First-principles data

AcLaSe₄Y₂ (space group P2/m, monoclinic); r2SCAN+rVV10; reflectivity (450 nm): 12 %; reflectivity (550 nm): 47 %; reflectivity (633 nm): 63 %; reflectivity (650 nm): 66 %
AlCa₃Ga₃ (space group C2/m, monoclinic); r²SCAN; reflectivity (450 nm): 51 %; reflectivity (550 nm): 52 %; reflectivity (633 nm): 53 %; reflectivity (650 nm): 54 %
Ag₃MnSe₄Tl (space group P4̄3m, cubic); r2SCAN+rVV10; reflectivity (450 nm): 27 %; reflectivity (550 nm): 14 %; reflectivity (633 nm): 22 %; reflectivity (650 nm): 24 %
Ca₂RhSb₂ (space group C2/m, monoclinic); r2SCAN+rVV10; reflectivity (450 nm): 37 %; reflectivity (550 nm): 40 %; reflectivity (633 nm): 38 %; reflectivity (650 nm): 38 %
AsBi₂Pt₆ (space group C2/m, monoclinic); r²SCAN; reflectivity (450 nm): 56 %; reflectivity (550 nm): 58 %; reflectivity (633 nm): 56 %; reflectivity (650 nm): 57 %
S₅Ti (space group Cmcm, orthorhombic); r2SCAN+rVV10; reflectivity (450 nm): 39 %; reflectivity (550 nm): 40 %; reflectivity (633 nm): 37 %; reflectivity (650 nm): 37 %
Hf3PdAl3 (space group Cmcm); r²SCAN; reflectivity (450 nm): 45 %; reflectivity (550 nm): 47 %; reflectivity (633 nm): 52 %; reflectivity (650 nm): 53 %
HfNi₄P₂ (space group P4₂/mnm, tetragonal); r²SCAN; reflectivity (450 nm): 42 %; reflectivity (550 nm): 41 %; reflectivity (633 nm): 49 %; reflectivity (650 nm): 51 %
GdGeOs₂Si (space group I4mm, tetragonal); r²SCAN; reflectivity (450 nm): 39 %; reflectivity (550 nm): 40 %; reflectivity (633 nm): 38 %; reflectivity (650 nm): 38 %
Hg₂Y (space group P6/mmm, hexagonal); r²SCAN; reflectivity (450 nm): 44 %; reflectivity (550 nm): 49 %; reflectivity (633 nm): 55 %; reflectivity (650 nm): 55 %
Ag₃MgSb₄Sr₂ (space group P4̄m2, tetragonal); r2SCAN+rVV10; reflectivity (450 nm): 42 %; reflectivity (550 nm): 42 %; reflectivity (633 nm): 35 %; reflectivity (650 nm): 34 %
Cu₂Ni₃Sc₄ (space group C2/m, monoclinic); r²SCAN; reflectivity (450 nm): 47 %; reflectivity (550 nm): 49 %; reflectivity (633 nm): 51 %; reflectivity (650 nm): 51 %
IrP₄ (space group P2₁/c, monoclinic); r²SCAN; reflectivity (450 nm): 38 %; reflectivity (550 nm): 32 %; reflectivity (633 nm): 35 %; reflectivity (650 nm): 36 %
MgSe₈Sr₃Y₃ (space group R3̄m, rhombohedral); r2SCAN+rVV10; reflectivity (450 nm): 19 %; reflectivity (550 nm): 16 %; reflectivity (633 nm): 14 %; reflectivity (650 nm): 13 %
NbRh₂Zr₃ (space group P4/mmm, tetragonal); r²SCAN; reflectivity (450 nm): 49 %; reflectivity (550 nm): 57 %; reflectivity (633 nm): 63 %; reflectivity (650 nm): 64 %
AgIrPd₂Sc₄ (space group R3̄m, rhombohedral); r²SCAN; reflectivity (450 nm): 28 %; reflectivity (550 nm): 50 %; reflectivity (633 nm): 51 %; reflectivity (650 nm): 52 %